Computed values

PBE predicts that HfZrMo2N4 (space group Cm) (remark: doubtful: it includes the strain energy of another functional's geometry) has a total energy with respect to the Pmm2 configuration with 46% unlike-atom pairs of -181.5 meV/atom.